compound  symmetry  system  method  result
In3Ga3P2As4  #156  -  r2SCAN  cell length a 4.103 angstrom; lattice parameter c 20.33 angstrom; mass per unit volume 5.128 g/cm3; avg. NN distance rNN 2.480 angstrom
HfCdGa2  P4/mmm  on the lattice of HfZnGa2  PBEsol  Debye temperature derived from elastic moduli 348.2 K
Zn5In2S8  #119  [110] axis strained uniaxially by +0.8%  HSE06  average lateral strain -0.270 %
MgCd3Te4  #221  -  PBEsol  mean density of states in a window of roughly ±0.2 eV centred on EF 0.465 states/eV per atom